Crystal	Space group	Method	Result
tetragonal Ni5B2P	#140	r2SCAN	mean Bader basin volume V_Bader of Ni 9.4 Å^3; mean Bader basin volume V_Bader of B 7.1 Å^3; mean Bader basin volume V_Bader of P 12.4 Å^3
orthorhombic barium gold plutonium telluride (BaAuPuTe3)	#63	r²SCAN+rVV10	mean Bader basin volume V_Bader of Ba 28.1 Å^3; mean Bader basin volume V_Bader of Au 26.1 Å^3; mean Bader basin volume V_Bader of Pu 22.4 Å^3; mean Bader basin volume V_Bader of Te 39.1 Å^3